Task: estimate the r2SCAN meta-GGA result for the 197Au Mössbauer parameters of Au2HfSc (P4/mmm).
Answer: Au quadrupole splitting 0.93 mm/s, main component V_zz of the EFG tensor at Au 7.61 ×10²¹ V/m² and Au-site field-gradient asymmetry parameter 0.97

Task: estimate the r²SCAN with spin–orbit coupling result for Co3La2 (P-3m1).
Answer: La orbital moment for magnetization along the c axis -0.011 μ_B and orbital contribution to the La magnetic moment with spins oriented along the a axis -0.001 μ_B